Calculated properties

compound; theory; remark; single-path hopping rate in the most favorable direction at 25 °C [s⁻¹]; single-path hopping rate in the most favorable direction at 100 °C [s⁻¹]; single-path hopping rate in the most favorable direction at 250 °C [s⁻¹]; single-path hopping rate in the most favorable direction at 400 °C [s⁻¹]
single Pt adatom on Cu(110) with both in-plane lattice constants reduced by 3%; transition-state theory on r²SCAN+rVV10; "not checked against measurements; the adatom is metastable, as it's lower once it enters or rearranges the surface"; 15000; 650000; 4.7e+07; 5e+08